## cubic Sc-Ir-Sn compound ScIr6Sn [Fm-3m]
r2SCAN results
magnetization M: 0.0 Bohr magnetons per atom

## monoclinic MgRu2Te5 (magnesium ruthenium telluride) [P21/c]
r2SCAN+rVV10 results
magnetization M: 0.0 Bohr magnetons per atom

## monoclinic ZnIr2S5 (zinc iridium sulfide) [P21/m]
r2SCAN+rVV10 results
magnetization M: 0.0 Bohr magnetons per atom

## Lu2Mn3Ru [P63/mmc]
r2SCAN results
magnetization M: 0.0 Bohr magnetons per atom